Computed values

decomposition of surface-bound MoOCl₄ to surface-bound MoOCl₃ and Cl on Mo(110) with 3.6 coadsorbed C₂H₅ per nm², supercell area of 1.12 nm²
functional: harmonic transition-state theory on rev-vdW-DF2
remark: this method missed its lab check on clean surfaces' barriers; the layer rearranges into a higher form than its reference, and a lower one may exist; an adsorbed state may be short-lived; it may split as it lands; may be too fast, as any rise to the separated fragments isn't counted
log10(k1/s⁻¹), forward step, T = 200 °C: 11.3
log10(k1/s⁻¹), forward step, T = 300 °C: 11.6
log10(k1/s⁻¹), forward step, T = 400 °C: 11.7

PF₂O(a) → PFO(a) + F(a) on the Ru(0001) facet
functional: harmonic transition-state theory on r²SCAN+rVV10//rev-vdW-DF2
remark: the same calculation in rev-vdW-DF2 missed its lab check on barriers
log10(k1/s⁻¹), forward step, T = 200 °C: 3.1
log10(k1/s⁻¹), forward step, T = 300 °C: 4.9
log10(k1/s⁻¹), forward step, T = 400 °C: 6.1
log10 of the reverse rate constant in s⁻¹ at 300 °C, per site at unit coverages: 5.7